{"compound": "C1 Si1", "space_group": "F-43m", "system": "V substituting for Si at the C core of a 30° Shockley partial, Burgers vector 1/6⟨112⟩, line along ⟨110⟩, glide plane (111), core structure: glide set, with its core atoms paired along the line, one defect per 12.3 Å of line", "method": "DFT-r2SCAN", "remark": "this method missed its lab check in Si", "binding energy to the dislocation (positive if they attract, Fermi level at mid-gap, charge 0 at the core and +1 in the bulk) [eV]": 0.57, "binding energy to the dislocation (positive if they attract, charge +1) [eV]": 0.43, "binding energy to the dislocation (positive if they attract, charge 0) [eV]": 0.78}
{"compound": "Si", "space_group": "Fd-3m", "system": "interstitial Zn in the core of the full 60° dislocation, Burgers vector 1/2⟨110⟩, line along ⟨110⟩, glide plane (111), core structure: glide set, with a 5/7 ring and its core atoms paired along the line, one defect per 15.4 Å of line", "method": "DFT-r2SCAN", "remark": "this method missed its lab check", "binding energy to the dislocation (positive if they attract, charge +1) [eV]": 1.14, "binding energy to the dislocation (positive if they attract, charge 0) [eV]": 1.50}